Simulation summary

Q: What does HSE06-D3(BJ)//r²SCAN+rVV10 give for a neutral Te atom on Si's site in clean Si(001)-2×1, strained by +1.5% in its plane (2.44 nm² cell) (remark: r2SCAN+rVV10 missed its lab check; includes a rearrangement of the surface; its electronic state is in doubt; may include the trapping of the dopant's carrier)?
A: The ΔE$_{seg}$ (L9 → L1, surface layer), <0 favourable is -3.31 eV and the energy of the atom in the fourth layer under a dimer row relative to the ninth layer is -1.46 eV.